r2SCAN predicts that MgCd3Zn3Te7 (R3m) (remark: without LO-TO splitting) has an ω_max(Γ) of 280 cm^-1.